## CaZn (Pm3̄m)
PET-OMAD-S (machine-learned potential) results
E_f: -0.24 eV/atom

## ZrRuSb (P31m)
r2SCAN results
cell volume per atom: 19.2 Å^3/atom